According to SevenNet-0 (machine-learned potential), cubic TiZrSr$_{2}$O$_{6}$ [Fm-3m] (remark: doubtful: the cell and its end members may not have kept one structure) has an energy of mixing from SrTiO3 and SrZrO3 in the Pm-3m structure of 1.030 meV/atom.